[Ca(C6H5O7)(OH)(H2O)3]²⁻ dissolved in water, distorted capped trigonal prismatic, singlet, ligand bound by 1 alcohol OH and 2 carboxyl O, protonated at coordinated alcohol O; ligand, in any protonation state: citrate; B3LYP-D4/C-PCM with no outer waters; shortest bond length from Ca to the ligand's carboxyl O 2.342 Å; longest bond length from Ca to the ligand's carboxyl O 2.359 Å; bond length from Ca to the ligand's alcohol OH 2.357 Å; shortest bond length from Ca to water 2.403 Å; longest bond length from Ca to water 2.538 Å; bond length from Ca to hydroxide 2.411 Å